When YScRh2 (space group P4/mmm) is calculated with r²SCAN, the n(Y 4d) per atom summed over filled states is 2.1, the centre of gravity of the occupied Y 4d states with respect to the Fermi energy is -2.64 eV, the n(Sc 3d) per atom summed over filled states is 1.7, the centre of gravity of the occupied Sc 3d states with respect to the Fermi energy is -2.63 eV, the n(Rh 4d) per atom summed over filled states is 8.4 and the centre of gravity of the occupied Rh 4d states with respect to the Fermi energy is -2.69 eV. When intermetallic BaRh6Bi4 (space group P-6m2, No. 187) is calculated with r²SCAN, the mean atomic volume is 20 Å^3/atom. When C7H6O4 (space group P-1, No. 2) is calculated with r2SCAN+rVV10, the mean Bader atomic volume of carbon is 9.0 Å³, the mean Bader atomic volume of hydrogen is 4.0 Å³ and the mean Bader atomic volume of oxygen is 15.8 Å³. We ran r²SCAN on Zr2RhGe (space group Pmc21) and found that its interband contribution to ε_2 at 3 eV is 16 and its interband contribution to ε_2 at 5 eV is 11. We ran r²SCAN on BaAu3As (space group I4mm) and found that its intraband plasma frequency is 3.61 eV, its rms band velocity at the Fermi level is 6.04 ×10⁵ m/s, its electrical resistivity times electron MFP is 25.5 ×10⁻¹⁶ Ω m², its ω_p,min is 3.07 eV, its largest intraband plasma frequency is 4.50 eV and its electrical resistivity times electron mean free path (ρ·λ) for transport along the best axis is 19.0 ×10⁻¹⁶ Ω m². We ran r²SCAN on intermetallic Ca3PtAu2 (space group Cmmm, No. 65) and found that its interband contribution to ε_2 at 0.5 eV is 12, its interband contribution to ε_2 at 0.75 eV is 3.2, its interband contribution to ε_2 at 1 eV is 2.4, its interband contribution to ε_2 at 1.25 eV is 5.8, its interband contribution to ε_2 at 1.5 eV is 15 and its interband contribution to ε_2 at 2 eV is 14. When intermetallic Y3In2Al4 (space group C2/m, No. 12) is calculated with r²SCAN, the ⟨q_Bader⟩(Y) is 1.44 e, the ⟨q_Bader⟩(In) is -1.59 e and the ⟨q_Bader⟩(Al) is -0.28 e. When intermetallic Y3Rh (space group Cmcm, No. 63) is calculated with r²SCAN, the mean atomic volume is 27 Å^3/atom.